Calculated properties

Task: estimate the MACE-MPA-0 (machine-learned potential) result for the point defect I_Te⁰ in CoTeI (Pmmn) (relative to the pure elements, supercell of 24 atoms) (remark: doubtful: it includes the strain energy of another functional's geometry).
Answer: formation energy E_f 0.67 eV

Q: What does DFT-r2SCAN give for TaMo (I4/mmm)?
A: The a-axis length is 4.539 Å, the lattice parameter c is 12.96 Å, the ρ_calc is 13.78 g cm⁻³, the mean nearest-neighbour distance is 2.764 Å and the minimum atomic pair distance r_min is 2.740 Å.

Task: estimate the DFT-HSE06 result for the Hf2ZrN2(11-20) surface (R3m) (t_film = 8.0 Å) (remark: doubtful: it includes the strain energy of another functional's geometry).
Answer: surface energy γ 2.36 J/m²

Task: estimate the DFT-PBEsol result for Fe3CoPt4Ni6 (Pm).
Answer: E_form 0.01 eV/atom

Task: estimate the mTASK result for a nanosheet of CoBr2 (P-3m1) (thickness of 2 layers).
Answer: VBM depth below vacuum 6.63 eV

Task: estimate the HISS result for the AuSn(1 0 0) surface (Pnma) (t_film = 8.7 Å).
Answer: work function Φ 4.50 eV

Q: What does r²SCAN+rVV10 give for the V7Cr(1 0 0) surface (I4/mmm) (t_film = 4.2 Å)?
A: The surface energy γ is 3.02 J/m².

Task: estimate the DD-r²SCANH result for TaVO5 (Pnma).
Answer: theoretical maximum bandgap in the neighbourhood of the Fermi energy 4.396 eV and theoretical occupied-unoccupied gap 4.396 eV

Q: What does DFT (LDA) give for a sheet of Tl2ReBr6 (C2/m) (1 layer) (remark: not the ground state)?
A: The largest local magnetic moment (spin contribution) is 2.318 μ_B.

Q: What does DFT-PBEsol give for Se substituting for Te (next to 3 Ag and 3 Sb) in Ag4GeSb3Te8 (R-3m) (6.25% Se)?
A: The near-Fermi-level density of states (DOS, window half-width ≈ 0.4 eV) is 0.306 states/eV per atom.

Task: estimate the DFT-PBEsol result for the (010) surface of Pd3Ni2 (C2/c) (13.1 Å film).
Answer: net magnetization 0.51 μB/atom

Task: estimate the PET-OMAD-S (machine-learned potential) result for Au7Ag5 (C2/m).
Answer: average volume per atom 16.8 Å³/atom

Q: What does DFT-r2SCAN give for SrMg5P4 (P-3m1)?
A: The directionally averaged hole effective mass (harmonic mean) is 0.364 m_0.

Task: estimate the DFT-r2SCAN result for the (010) surface of Pd3Au2Al (Cmmm) (18.6 Å film).
Answer: mean nearest-neighbour distance 2.661 Å, vertical distance between the film's topmost and bottommost nuclei 16.84 Å and minimum atomic pair distance r_min 2.594 Å

Task: estimate the DFT-r2SCAN result for MgHfN2 (R-3m).
Answer: theoretical maximum bandgap in the neighbourhood of the Fermi energy 1.640 eV and theoretical occupied-unoccupied gap 1.640 eV

Task: estimate the DFT-HSE06 result for the point defect Pb_Ga in In6Ga2PtO8 (Fm-3m) (1/4 substitution).
Answer: theoretical maximum bandgap in the neighbourhood of the Fermi energy 2.150 eV, theoretical occupied-unoccupied gap 0.000 eV, total spin magnetic moment of the cell 1 μ_B and largest local magnetic moment (spin contribution) 0.051 μ_B

Q: What does SOGGA give for the InAl2As3(0 1 0) surface (Cc) (t_film = 6.2 Å)?
A: The VBM depth below vacuum is 5.15 eV.

Task: estimate the PET-MAD-S 1.6 (machine-learned potential) result for Fr3As (P63/mmc) (remark: without LO-TO splitting).
Answer: highest optical phonon frequency at Γ 100 cm-1

Q: What does DFT-PBEsol give for Y3NiGa3Si2 (P-62m)?
A: The B_0 is 94 GPa.

Task: estimate the DFT-r2SCAN result for the Nb3IrPt2(1 0 1) surface (P4/mmm) (t_film = 5.5 Å).
Answer: mean nearest-neighbour distance 2.685 Å, vertical distance between the film's topmost and bottommost nuclei 4.523 Å and minimum atomic pair distance r_min 2.653 Å

Q: What does HLE16 give for Cd4HgZnTe6 (R3)?
A: The theoretical maximum bandgap in the neighbourhood of the Fermi energy is 1.206 eV and the theoretical occupied-unoccupied gap is 1.206 eV.

Q: What does DFT (LDA) give for BeCdSn2P4 (I-4)?
A: The directionally averaged hole effective mass (harmonic mean) is 0.160 m_0.

Task: estimate the DFT-r2SCAN result for the (001) surface of La2GaTe (Cmcm) (17.4 Å film).
Answer: work function Φ 2.75 eV

Q: What does DFT (LDA) give for Pb substituting for Ga (site 2 of 2) in InGaSe2 (Pmm2) (1 in 8) (remark: doubtful)?
A: The total spin magnetic moment of the cell is 0.218 μ_B and the largest local magnetic moment (spin contribution) is 0.066 μ_B.

Q: What does DFT-PBEsol give for MnIr2Al3 (P4/mmm)?
A: The E_form is -0.70 eV/atom.

Task: estimate the DFT-PBEsol result for a neutral In interstitial in MgLa2InN (P4/mmm) (30-atom cell, from the pure elements).
Answer: formation energy E_f 2.26 eV

Task: estimate the HSE12s+SOC result for the (100) surface of Nb2In5 (P4/mbm) (15.0 Å film) (remark: doubtful: it includes the strain energy of another functional's geometry).
Answer: surface energy γ 1.46 J/m²

Task: estimate the DFT-HSE06 result for the CaAl2Te4(1 0 0) surface (P4/nbm) (t_film = 4.0 Å).
Answer: theoretical VBM–CBM gap 2.83 eV

Q: What does DFT-r2SCAN give for a neutral O vacancy (next to 1 Ir) in LiIrBi2O6 (R3) (30-atom cell)?
A: The maximum host-atom displacement is 0.262 Å.

Q: What does MACE-MPA-0 (machine-learned potential) give for the Cd5SeTe4(1 0 0) surface (I-4m2) (t_film = 4.5 Å)?
A: The surface energy γ is 0.15 J/m².

Q: What does WC give for La2FeAlO6 (I4/m) (remark: not the ground state)?
A: The largest local magnetic moment (spin contribution) is 4.003 μ_B.

Q: What does DFT-HSE06 give for the point defect Ga_Al in ZrIn2Al (I4/mmm) (1/9 substitution)?
A: The substitution energy E_sub is -0.18 eV.